{"formula": "La4Rh3Cu", "sg": "Pmm2, #25", "xc": "r2SCAN", "elastic constant (C11) [GPa]": 104, "elastic constant (C12) [GPa]": 63.3, "elastic constant (C13) [GPa]": 53.0, "elastic constant (C22) [GPa]": 83.9, "elastic constant (C23) [GPa]": 68.7, "elastic constant (C33) [GPa]": 79.6}
{"formula": "BaBi", "sg": "P63/mmc", "xc": "r2SCAN+rVV10", "elastic constant (C11) [GPa]": 50.1, "elastic constant (C12) [GPa]": 28.7, "elastic constant (C13) [GPa]": 14.6, "elastic constant (C33) [GPa]": 56.9, "elastic constant (C44) [GPa]": 20.3}
{"formula": "NdZn11", "sg": "I41/amd", "xc": "r2SCAN", "elastic constant (C11) [GPa]": 176, "elastic constant (C12) [GPa]": 58.1, "elastic constant (C13) [GPa]": 49.2, "elastic constant (C33) [GPa]": 189, "elastic constant (C44) [GPa]": 53.9, "elastic constant (C66) [GPa]": 54.4}
{"formula": "BaMg3Au", "sg": "P2_1/m, #11", "xc": "r2SCAN", "elastic constant (C44) [GPa]": 11.9, "elastic constant (C55) [GPa]": 19.2, "elastic constant (C66) [GPa]": 8.6, "elastic constant (C15) [GPa]": 0.0, "elastic constant (C25) [GPa]": -6.0, "elastic constant (C35) [GPa]": 1.7}